DFT results

[r2SCAN+rVV10] t-ZrO2 (112) slab in vacuum (P42/nmc, 8 cation layers), orientation given for a 3.6 × 3.6 × 5.2 Å bulk cell, 1×2 slab cell, adsorbate-free (remark: this method missed its lab check; it may have no barrier to the lower form; only metastable): cation interlayer relaxation Δd_7,8 vs. bulk (counted from the higher-E_vac surface) = -20.2 %
[r2SCAN+rVV10] substrate-free Hf0.5Zr0.5O2 film with a thickness of 8 cation layers, cut parallel to the (101) plane of the polar Pca21 crystal, polar axis along c, alternating Hf and Zr planes, 1 H2O adsorbed per 37 Å² surface cell on each side (remark: not checked against measurements; it may have no barrier to the lower form; only metastable): deviation of the cation interplanar spacing d_7,8 from its bulk value (planes indexed from the surface with positive polarization charge) = -7.0 %
[r2SCAN+rVV10] substrate-free HfO2 film with a thickness of 8 cation layers, cut parallel to the (101) plane of the polar Pca21 crystal, c as polar axis, F⁻ bound to the positive polar surface and F on O sites of the negative one, areal density 1 per 36 Å² each (remark: not checked against measurements): deviation of the cation interplanar spacing d_7,8 from its bulk value (planes indexed from the surface with positive polarization charge) = -9.5 %